DFT results

formula & case & functional & paramagnetic bandgap E$_{g}$ calculated with DMFT [eV] & maximum persistent local magnetic moment along one axis in the paramagnetic state (DMFT) [μ_B] & max. local √⟨m_z²⟩ (DMFT) [μ_B] \\
\hline
MnVO$_{3}$-I & double counting: following, bands: pbesol, kelvin: 600 & PBEsol+DMFT at 600 K, paramagnetic & 0.6 & 4.79 & 4.81 \\